Calculated properties

Task: estimate the harmonic transition-state theory on r2SCAN+rVV10//rev-vdW-DF2 result for the reaction cyclo[C(C(CH2)(CH3))CHCHC(CH2)CHCH]* + O* → cyclo[C(C(CH)(CH3))CHCHC(CH2)CHCH]* + OH* on Ru(0001) (remark: the same calculation in rev-vdW-DF2 missed its lab check on barriers).
Answer: log10 of the forward rate constant in s⁻¹ at 200 °C, per site at unit coverages -3.9, log10 of the forward rate constant in s⁻¹ at 300 °C, per site at unit coverages -0.9, log10 of the forward rate constant in s⁻¹ at 400 °C, per site at unit coverages 1.2 and log10 of the site-normalized backward rate constant in s⁻¹ at unit coverages, 300 °C 3.3

Task: estimate the harmonic transition-state theory on optB88-vdW//rev-vdW-DF2 result for on Rh(211), the step Rh(cyclo-CH2CHCHCHCHCH)(a) → Rh(a) + cyclo-CH2CHCHCHCHCH(a) (remark: the same calculation in rev-vdW-DF2 missed its lab check on barriers).
Answer: log10 of the forward rate coefficient in s⁻¹ at 200 °C 6.7, log10 of the forward rate coefficient in s⁻¹ at 300 °C 7.8, log10 of the forward rate coefficient in s⁻¹ at 400 °C 8.5 and log10 of the site-normalized backward rate constant in s⁻¹ at unit coverages, 300 °C 8.2

Q: What does harmonic transition-state theory on rev-vdW-DF2 give for CH3CH2OH* → CH3CHOH* + H* on Mo(110) precovered with 1.8 CH2CHCHCH2/nm² (slab cell with a surface area of 1.12 nm²) (remark: this method missed its lab check on clean surfaces' barriers)?
A: The log10 of the forward rate coefficient in s⁻¹ at 200 °C is 7.5, the log10 of the forward rate coefficient in s⁻¹ at 300 °C is 8.4, the log10 of the forward rate coefficient in s⁻¹ at 400 °C is 9.1 and the log10 of the site-normalized backward rate constant in s⁻¹ at unit coverages, 300 °C is 3.5.

Task: estimate the harmonic transition-state theory on RPBE//rev-vdW-DF2 result for the reaction Mo((CH3)3CN)2(N(CH3)2)2* → Mo((CH3)3CN)2(CH3NCH2)(N(CH3)2)* + H* on Si-terminated tetragonal MoSi2(112) (remark: the surface itself rearranges; the barrier may be far too high, as the path may not begin at the reactant's lowest pose).
Answer: log10 of the forward rate coefficient in s⁻¹ at 200 °C -10.1, log10 of the forward rate coefficient in s⁻¹ at 300 °C -6.4, log10 of the forward rate coefficient in s⁻¹ at 400 °C -3.7, log10 of the site-normalized backward rate constant in s⁻¹ at unit coverages, 300 °C -8.7 and log10 of the reaction probability per incident gas molecule at 300 °C -29.9

Task: estimate the harmonic transition-state theory on optB88-vdW//rev-vdW-DF2 result for the decomposition of surface-bound CH3CH to surface-bound CH2CH and hydrogen adatom on Ir(211) (remark: the same calculation in rev-vdW-DF2 missed its lab check on barriers).
Answer: log10 of the forward rate coefficient in s⁻¹ at 200 °C 9.7, log10 of the forward rate coefficient in s⁻¹ at 300 °C 10.1, log10 of the forward rate coefficient in s⁻¹ at 400 °C 10.5 and log10 of the site-normalized backward rate constant in s⁻¹ at unit coverages, 300 °C 5.7

Q: What does harmonic transition-state theory on r2SCAN+rVV10//rev-vdW-DF2 give for the reaction TiCpCl3* + Si* → TiCpCl2* + SiCl* on Si-terminated C49-TiSi2(021) (axes a < c < b) (remark: the same calculation in rev-vdW-DF2 missed its lab check on barriers; a lower path, on which other bonds change too, may exist; the barrier may be too low, as DFT didn't follow the whole path)?
A: The log10 of the forward rate constant in s⁻¹ at 200 °C, per site at unit coverages is 5.4, the log10 of the forward rate constant in s⁻¹ at 300 °C, per site at unit coverages is 6.4 and the log10 of the forward rate constant in s⁻¹ at 400 °C, per site at unit coverages is 7.2.

Task: estimate the harmonic transition-state theory on optB88-vdW//rev-vdW-DF2 result for the reaction Pt(CH3)2* → Pt(CH2)(CH3)* + H* on Si-terminated PtSi(011) (axes b < a < c) (remark: the same calculation in rev-vdW-DF2 missed its lab check on barriers; a pose with a barely broken bond is lower).
Answer: log10 of the forward rate coefficient in s⁻¹ at 200 °C -3.1, log10 of the forward rate coefficient in s⁻¹ at 300 °C -0.4 and log10 of the forward rate coefficient in s⁻¹ at 400 °C 1.5

Q: What does harmonic transition-state theory on rev-vdW-DF2 give for the surface reaction HCl_ad → Cl_ad + H_ad on the Ni termination of δ-Ni2Si(100) (unit cell with b < a < c) (remark: this method missed its lab check on barriers; the saddle is mainly another motion than the bond's breaking)?
A: The log10 of the forward rate coefficient in s⁻¹ at 200 °C is 12.6, the log10 of the forward rate coefficient in s⁻¹ at 300 °C is 12.6, the log10 of the forward rate coefficient in s⁻¹ at 400 °C is 12.6, the log10 of the site-normalized backward rate constant in s⁻¹ at unit coverages, 300 °C is 4.2 and the log10 of the reaction probability per incident gas molecule at 300 °C is 0.0.